Calculated properties

Compound  Space group  Functional  Remark  Result
orthorhombic Cs2Pb2Br3Cl3  Fmmm, no. 69  GGA-PBEsol  -  harmonic mean of the directional hole effective masses 0.148 mₑ
tetragonal Ba2FeNbO6  P4/mmm, no. 123  WC  not the ground state  DOS within ~0.4 eV of EF 0.229 states/eV per atom; spin polarization ratio near the Fermi energy -39.31 %; maximum local spin moment 3.373 μ_B